Simulation summary

the reaction Cu(CF2C(O)CHC(CF3)O)(hfac)* → Cu(CF2C(O)CHC(CF3)O)* + hfac* on Al/Cu-terminated η2-CuAl(001) (axes b < c < a) (hfac: hexafluoroacetylacetonate) was studied in RPBE//rev-vdW-DF2 (remark: this method puts whole depositions too far uphill), where its reaction energy with each species adsorbed separately equals -0.60 eV.
The etch step *AlCl2 + Cl2(g) → *AlCl2-Cl + Cl (on 1 Al and 1 N), where Cl is shared with Al (Cl2 splitting its Cl-Cl bond; once the site has reacted with 2 Cl2) on bare AlN(10-10) (0.93 nm² cell) was studied in rev-vdW-DF2//r²SCAN+rVV10 (remark: not checked against measurements; other bonds change too; the product is barely a minimum; the product isn't quite the equation's), where its ΔE_rxn (separated reactants → product) equals -2.95 eV.
Within RPBE//rev-vdW-DF2, the elementary step CCO* + * → C2* + O* on Rh(100) (remark: not checked against measurements) is found to have a reaction energy with each species adsorbed separately of 1.40 eV.
the decomposition of HCHO* into CH2* and O* over Ru(0001) with MeCp preadsorbed at 1.9 × 10¹⁴ cm⁻² (lateral cell area: 1.59 nm²) was studied in r²SCAN+rVV10//rev-vdW-DF2 (remark: not checked against measurements), where its reaction energy with each species adsorbed separately equals -1.08 eV.
The reaction Ga-O-H* + SiMe3(NMe2) → Ga-O-SiMe3* + HNMe2 (next cycle's ligand exchange; following O-H* + GaMe3 → O-GaMe2* + CH4 and then O-GaMe2* + H2O → O-GaMe(OH)* + CH4 and then O-GaMe(OH)* + H2O → O-Ga(OH)2* + CH4; the grafted Ga is bonded to one O and one OH of the surface) on α-cristobalite SiO2(101) slab with 4.9 single Si–OH groups per square nanometer of surface (lateral cell size 1.63 nm²) was studied in rev-vdW-DF2//r²SCAN+rVV10 (remark: not checked against measurements; the starting surface has a lower form), where its reaction energy after byproduct desorption, relative to the separated reactants equals -0.64 eV, its E_rxn at the preferred site among those considered (non-interacting reactants to non-interacting products) equals -0.83 eV, its reaction energy from isolated reactants to adsorbed products (before desorption) equals -1.01 eV and its gaseous product desorption energy equals 0.37 eV.
Within RPBE//rev-vdW-DF2, the reaction Si3H8* → SiH3SiH2* + SiH3* on Si-terminated TaSi2(10-12) precovered with 7.9 CH3 per nm² (1.53 nm² cell) (remark: not checked against measurements; the surface itself rearranges; the layer rearranges into a lower form than its reference; an adsorbed state may be short-lived; it may split as it lands; the layer rearranges into a higher form than its reference, and a lower one may exist; the layer has a lower arrangement that the search missed) is found to have a reaction energy with each species adsorbed separately of 0.53 eV.
AlH(CH3)2F(a) → AlH(CH3)2(a) + F(a) on RuAl(110)-Al/Ru was studied in rev-vdW-DF2 (remark: this method puts whole depositions too far uphill), where its reaction energy with each species adsorbed separately equals -0.01 eV.
HfI4(a) → HfI3(a) + I(a) on HfN(100)-Hf/N was studied in RPBE//rev-vdW-DF2 (remark: this method puts whole depositions too far uphill), where its reaction energy with each species adsorbed separately equals 0.16 eV.
Within rev-vdW-DF2, HCl* dissociation to Cl* + H* on Al-terminated ZrAl3(110) (D0₂₃ structure) (remark: not checked against measurements) is found to have a reaction energy with each species adsorbed separately of -1.85 eV.
the reaction SiH2Cl2* → SiHCl2* + H* on Si-terminated CoSi2(111) precovered with 5.4 Co per nm² (1.12 nm² cell) was studied in optB88-vdW//rev-vdW-DF2 (remark: not checked against measurements; an adsorbed state may be short-lived; it may split as it lands), where its reaction energy with each species adsorbed separately equals 0.04 eV.
Within r²SCAN+rVV10, the ligand transfer F* + SiCl(CH3)3 → Cl* + SiF(CH3)3, which hands Cl to a top Mg atom (originally bonded to 5 F) on MgF2(110) (1.58 nm² cell) (remark: not checked against measurements; the ligand ends on another atom) is found to have a reaction energy from the most stable bound state found to the separated products of 1.41 eV.
Within r²SCAN on r²SCAN+rVV10 geometries, the reaction Si-N + CH3OH → Si-OCH3 + H-N of one molecule with one Si-N bond in a-SiOCN (11 at.% H, Si40O40N18C10H14 supercell) (one bond of length 1.75 Å, chosen for low product energy, between the attacked Si (bound to 2 O and 2 N) and the departing N (bound to 3 Si, at 125° and 126° to the bond)) (remark: the same calculation in r2SCAN+rVV10 missed its lab check on reaction energies; the glass is a bond-switching model) is found to have a net reaction energy E_rxn (reference: molecule in vacuum and empty glass matrix, negative values favorable) of -1.11 eV.
The etch step *YF + *O + HF(g) + HF(g) → *YF-F + *O-H + HF(g) (HF splitting its H-F bond over YF and O, with a second HF as the proton's relay) on bixbyite Y2O3(111) after fluorination to 3.1 bridging F atoms per nm² (at a site with one Y that starts bonded to O at 2.21, O at 2.27, O at 2.30, O at 2.32, O at 2.34 and F at 2.40 Å, 1.94 nm² cell) was studied in rev-vdW-DF2//r²SCAN+rVV10 (remark: not checked against measurements), where its reaction energy ΔEr (free reactants → free products) equals -1.40 eV, its rxn energy (sep. reactants → sep. products, best site found) equals -1.49 eV, its reaction energy from separated reactants to adsorbed products equals -2.11 eV and its desorption energy of the gas-phase product equals 0.71 eV.
Within r²SCAN+rVV10//rev-vdW-DF2, SiH3Cl(a) → SiH2Cl(a) + H(a) on Ti5Si3(0001)-Si/Ti (remark: not checked against measurements; run without spin, with rev-vdW-DF2's change with spin added; the program warned about an electronic state) is found to have a reaction energy with each species adsorbed separately of -1.15 eV.
cyclo[CH(SiH)CHCHCHCH]* → cyclo[CH(Si)CHCHCHCH]* + H* over Si-terminated HfSi(210) in the b < c < a axis setting was studied in r²SCAN+rVV10//rev-vdW-DF2 (remark: not checked against measurements), where its reaction energy with each species adsorbed separately equals 0.40 eV.
AlCl2_ads → AlCl_ads + Cl_ads on aluminum-terminated NiAl(100) was studied in optB88-vdW//rev-vdW-DF2 (remark: this method puts whole depositions too far uphill), where its reaction energy with each species adsorbed separately equals -0.57 eV.
H transfer to the surface (SiH2I2* → SiHI2* + H*) on the Si-terminated Mo3Si(110) slab with a preadsorbed Cl layer of 8.9 atoms nm⁻² (lateral cell area: 1.35 nm²) was studied in optB88-vdW//rev-vdW-DF2 (remark: not checked against measurements; it may split as it lands; the surface itself rearranges), where its reaction energy with each species adsorbed separately equals 0.90 eV.
The reaction SnCl4(g) → SnCl3* + Cl* (dissociative adsorption) at two top atoms that face each other across a trough (bare Si and bare Si) on otherwise hydrogen-terminated Si(110) surface (lateral cell area of 1.25 nm²) was studied in rev-vdW-DF2//r²SCAN+rVV10 (remark: not checked against measurements), where its reaction energy ΔE, separated reactants → product equals -3.15 eV.
Within RPBE//rev-vdW-DF2, the elementary step CHC(CF3)O* + * → CC(CF3)O* + H* on Ir(100) (remark: not checked against measurements) is found to have a reaction energy with each species adsorbed separately of 0.17 eV.
Within RPBE//rev-vdW-DF2, SiCl4* ⟶ SiCl3* + Cl* on the Si-terminated ZrSi2(021) surface (c < a < b) (remark: not checked against measurements) is found to have a reaction energy with each species adsorbed separately of -1.07 eV.
Within r²SCAN+rVV10, the reaction B-O + CH3OH → B-OCH3 + H-O of one molecule with one B-O bond in borophosphosilicate glass with three B and two P to 14 Si (modelled as Si28B6P4O75) (lowest found in a search over such bonds) (remark: this method missed its lab check on reaction energies; the glass is a bond-switching model) is found to have a net reaction energy E_rxn (reference: molecule in vacuum and empty glass matrix, negative values favorable) of -0.95 eV.
the reaction SiF3N(CH3)2* → SiF2N(CH3)2* + F* on Ni/Si-terminated NiSi(010) (axes b < a < c) was studied in RPBE//rev-vdW-DF2 (remark: not checked against measurements), where its reaction energy with each species adsorbed separately equals -0.98 eV.
Within r²SCAN+rVV10//rev-vdW-DF2, the elementary step PtF6* + * → PtF5* + F* on Pt(111) (remark: this method puts whole depositions too far uphill) is found to have a reaction energy with each species adsorbed separately of -0.34 eV.
The reaction O-H* + O-AlMe(OiPr)* → (O)2Al(OiPr)* + CH4 (later ligand exchange; following O-H* + AlMe2(OiPr) → O-AlMe(OiPr)* + CH4; the grafted Al is bonded to one O and one OH of the surface) on (0001)-oriented α-Al2O3 with a hydroxylated surface, 15.3 bridge-bonded OH per nm² (lateral cell area of 1.37 nm²) was studied in RPBE//r²SCAN+rVV10 (remark: not checked against measurements), where its overall reaction energy to separated products, best site found equals -1.59 eV.